compound  case  functional  remark  result
N vacancy with added H and F near the interface of Si3N4 on the polar faces of GaN  amorphous Si3N4 on GaN(0001) (Ga face), interface no. 1, 1.2 Å from the interface into the Si3N4  HISS  one site in one model; not checked against measurements  binding energy (positive if bound) relative to a free H atom and a free F atom (charge +3 before and after) 9.25 eV; binding energy (positive if bound) relative to a free H atom and a free F atom (charge +1 before and after) 8.31 eV; binding energy (positive if bound) relative to a free H atom and a free F atom (charge 0 before and after) 6.29 eV; binding energy (positive if bound) relative to a free H atom and a free F atom (charge -1 before and after) 6.53 eV; binding energy (positive if bound) relative to a free H atom and a free F atom (Fermi level at the VBM of GaN) 9.25 eV; binding energy (positive if bound) relative to a free H atom and a free F atom (Fermi level at mid-gap of GaN) 8.31 eV
O vacancy with added H and F near the interface of monoclinic HfO2(001) on amorphous SiO2  0.2 Å from interface 1 in m-HfO2  DFT (r2SCAN)  one site in one model; the defect moves or rebonds away from this site; includes a wider rearrangement of the stack; not checked against measurements  binding energy (positive if bound) relative to a free H atom and a free F atom (charge +2 before and after) 7.00 eV; binding energy (positive if bound) relative to a free H atom and a free F atom (Fermi level at the VBM of monoclinic HfO2) 7.00 eV; binding energy (positive if bound) relative to a free H atom and a free F atom (Fermi level at mid-gap of monoclinic HfO2) 7.00 eV